## triclinic ordered Cs₀.₅Li₀.₅BeCl₃ (P1), gap: G0W0, wavelength: 157, thickness: 500
r2SCAN+rVV10 with independent particles and G0W0's gap results
variation of the optical absorption onset with polarisation: 0.12 eV
linear absorption coefficient at a wavelength of 157 nm: 0.00 per μm
independent-particle electronic dielectric constant: 2.55
V-number: 77.9

## hexagonal LiAg₂ (P6/mmm)
r²SCAN results
ΔEf: -0.1 eV atom⁻¹

## orthorhombic V₂IrB₂ (Immm)
r²SCAN results
V/N: 10 Å³/atom

## rhombohedral Na₃CrO₃F₃ (R3)
HSE results
computed smallest direct band-gap energy Eg,dir: 4.19 eV

## rhombohedral K₃Au₃Sb₂ (R3̄m)
r2SCAN+rVV10 results
computed Kane energy at the minimum direct band gap: 4.79 eV
computed offset of the absorption edge above Eg: 0.02 eV

## TiBH (R-3m)
r²SCAN results
ρph(300 K) along the best-conducting direction (r2SCAN): 8.37 micro-ohm cm
resistivity anisotropy ρ_max/ρ_min (r2SCAN): 1.11
resistivity due to phonon scattering at 77 K, calculated with Ziman's formula: 0.40 micro-ohm cm
temperature coefficient of resistivity (TCR) due to electron-phonon scattering at room temperature, calculated with r2SCAN: 0.51 % per K
Drude momentum relaxation time at room temperature calculated with r²SCAN: 42.1 fs
ħω_p (r²SCAN): 3.66 eV

## rhombohedral Zr₂Tc₃Mn (R3̄m)
r²SCAN results
ρ: 8.72 g/cm3
formation energy ΔEcp relative to the most competing phases: 7 meV/atom
E_coh: 5.92 eV atom⁻¹
electronic DOS g(EF): 0.66 per eV per atom

## orthorhombic BaNiO₂ (Cmcm), temperature: 300
Boltzmann equation in PET-MAD (on a structure that the potential relaxed and DFT didn't) results
Λ at κ_cum/κL = 0.5 (MLP-based phonon BTE, 300 K): 10.5 nm

## rhombohedral LiCuH₂ (R3̄m)
r²SCAN results
V/N: 7 Å³/atom

## ZnBeB2O5 (P21/c)
r2SCAN, from the elastic constants results
polycrystalline P-wave velocity VP: 7.04 km s⁻¹
polycrystalline shear wave velocity vs: 4.18 km s⁻¹
elastic Debye temperature: 638 K

## hexagonal Y₃Sc₃OsTe₂ (P6̄2m)
r²SCAN results
current spin polarization (I_maj − I_min)/(I_maj + I_min): 0.0 %
minimum plasma frequency over all directions: 1.55 eV
max. eigenvalue of the ωp tensor: 2.34 eV
ρ0λ: 30.1 10⁻¹⁶ Ω m²
product of bulk resistivity and mean free path along the most favourable axis: 18.4 10⁻¹⁶ Ω m²
ρλ figure of merit along the least favorable axis: 44.1 10⁻¹⁶ Ω m²

## trigonal Li₃LaSb₂ (P3̄m1)
derived from G₀W₀@r2SCAN results
computed Eg^QP (G₀W₀): 0.40 eV

## rhombohedral Sr₂CuSbI₂ (R3m)
r2SCAN+rVV10 with independent particles and HSE06's gap, where absorption reaches 1 per μm results
remark: by direct transitions alone, 0.87 eV above the indirect gap
photon energy at which the absorption coefficient reaches 1 μm⁻¹: 1.95 eV

## CrIrSe4 (P2/m)
r²SCAN results
computed energy band gap: 0.0 eV

## trigonal Cs₂LiCoF₆ (P3̄m1)
r2SCAN+U results
computed smallest direct band-gap energy Eg,dir: 3.90 eV

## cubic BaPt (Pm3̄m)
r²SCAN results
computed energy band gap: 0.0 eV